First-principles data

monoclinic Sb2SSeTe in P21/m, biaxial ε∥ = +1%, (010) plane by PBEsol+D3(BJ) (remark: doubtful: the gap is so narrow that the bands may be crossed or inverted) => computed smallest direct gap 0.325 eV
rhombohedral Al4C3 in R-3m, -2.4% uniaxial strain along [11-20] by r²SCAN => E_strained − E_unstrained 6.617 meV atom⁻¹, uniaxial stress σ (positive in tension) -7.789 GPa
tetragonal PbTaTi2 in P4/mmm by LDA => density of states within about 0.2 eV of the Fermi energy 0.693 states/eV per atom, mean magnitude of the group velocity on the Fermi surface 3.597 10⁵ m/s
EuGe2 in I4/mmm by GGA-PBEsol => magnetic moment 2.26 Bohr magnetons per atom
triclinic MoNbW2 in P-1 by SevenNet-l3i5 (machine-learned potential) => E_form -0.08 eV per atom
monoclinic Cd5SnS2Te4 in Cm by PET-OMAD-S (machine-learned potential) => E_form -0.33 eV per atom
rhombohedral Pb2AlNaO6 in R3 by LDA => E_form -1.81 eV per atom
trigonal SnPb2Se2Te in P-3m1, biaxial ε∥ = +1.5%, (10-10) plane by rev-vdW-DF2 => lowest Γ-point phonon frequency excluding acoustic modes (imaginary reported as negative) -34.44 1/cm